r2SCAN gives the (110) surface of PdNiZnIn [F4̄3m] (10.9 Å thin film) a workfunction of 4.60 eV.
PBEsol predicts that a neutral Ag-site vacancy (site 5 of 5) in Ag₉Cu [Pmmm] (40-atom cell, Cu-rich growth conditions) has an E_f of 1.01 eV.
HSE06 predicts that S at the O position in BaRhSbO₆ [P312] (with 5.56% sulfur) has a theoretical largest gap near EF of 1.350 eV, a theoretical E_LUMO − E_HOMO of 1.165 eV, a total magnetic moment per cell of 6 μ_B and a largest atomic spin magnetic moment of 1.158 μ_B.
vdW-DF-C09 predicts that Pd₆Pt₂In [Immm] has an electronic density of states near the Fermi level (within about 0.4 eV) of 1.080 states/eV per atom.
r2SCAN predicts that Hg₂AlGa₃Se₄Te₄ [C2] has a directional harmonic mean hole mass ⟨1/mh*⟩⁻¹ of 0.267 m₀ and an E_mix (ref. HgGa₂Se₂Te₂ and HgAl₂Se₂Te₂, both C2) of 0.958 meV/atom.
HSE12s predicts that the (100) surface of YCo₂AlC [Cmcm] (3.8 Å thin film) has a workfunction of 3.88 eV.
r2SCAN gives BaFe₂Se₄ [I4/m] (remark: not the ground state; doubtful) an atomic volume of 23.3 Å³/atom.
HSEsol gives Au₃InGaSn [P2₁/m] an electronic density of states near the Fermi level (within about 0.4 eV) of 0.293 states/eV per atom.
r2SCAN+D3(BJ) gives In₂Ga₄TeS₃Se₂ [Cm] an E_f of -0.62 eV/atom.
r2SCAN gives the (100) surface of Ga₂Al₃N₅ [C2/m] (9.8 Å thin film) a valence band maximum below the vacuum level of 4.80 eV.
BEEF-vdW gives Ti₂GaN [R3m] an electronic density of states near the Fermi level (within about 0.2 eV) of 0.481 states/eV per atom and an average band velocity magnitude at EF of 3.258 10⁵ m/s.
r2SCAN-L predicts that PdAu₂ [R3̄m] has an electronic density of states near the Fermi level (within about 0.2 eV) of 0.425 states/eV per atom.
LDA predicts that the (110) surface of HfZrAg [P4/mmm] (9.0 Å thin film) has an electronic density of states near the Fermi level (within about 0.2 eV) of 1.274 states/eV per atom.
PET-OMAD-S (machine-learned potential) predicts that Ge substituting for As (8-fold site) in La2Ir4InAs3 [P-4m2] (1 in 12) has an energy of substitution of -0.10 eV.
HSE06 gives Ni at the Fe position in D019 Fe₃Ga (1 of 18 replaced) an electronic density of states near the Fermi level (within about 0.4 eV) of 0.374 states/eV per atom, a spin polarization ratio near the Fermi energy of -39.64 %, a total magnetic moment per cell of 47.11 μ_B and a largest atomic spin magnetic moment of 3.021 μ_B.
GAM gives the (100) surface of BeHg₂Te₃ [Cmc2₁] (13.1 Å thin film) a theoretical minimum vertical band gap of 1.080 eV.
PBEsol gives neutral Ag on the Pt site (site 3 of 5) in Pt₁₂AgZn₃ [P4/mmm] (32-atom supercell, referenced to the pure elements) an E_f of 0.49 eV.
r2SCAN predicts that HfZr₂Ni₄Ge₂Si₂ [Immm] has a S-wave velocity of the polycrystalline material of 3.607 km s⁻¹ and a θD from elastic constants of 489.1 K.
HSE03 gives V₂NiSi₂ [C2/m] an electronic density of states near the Fermi level (within about 0.2 eV) of 0.317 states/eV per atom.
r2SCAN gives a film, in (001) orientation, of Ni₄Au₂Si₇ (thickness of about 8 Å, with substitution of the outermost Ni by Pd) an electronic density of states near the Fermi level (within about 0.2 eV) of 0.377 states/eV per atom.
r2SCAN gives a neutral Mg vacancy (next to 12 Mg) in Mg14InBi [P-6m2] (48-atom cell) (remark: doubtful) an electronic density of states near the Fermi level (within about 0.4 eV) of 0.367 states/eV per atom.
r2SCAN gives the (100) surface of AlBN₂ [P4̄m2] (4.2 Å thin film) a surface energy of 2.50 J/m^2.
r2SCAN gives W at the In position in NaCl-type InTe (1 of 16 replaced) a lattice parameter along the a axis of 6.228 Å, an avg. dopant–NN distance (6 neighbors) of 2.756 Å and a per-atom volume change ΔV/V0 of -0.018 %.
MACE-MPA-0 (machine-learned potential) predicts that Cs₂FeH₄ [I4/mmm] has an atomic volume of 24.7 Å³/atom.